DFT results

Compound, Symmetry, Theory, Remark, Mixing energy relative to Ta3Se2 and V3Se2 in the I4/mmm structure [meV per atom]
Ta3V3Se4, Amm2, r²SCAN, doubtful: it includes the strain energy of another functional's geometry, 19.46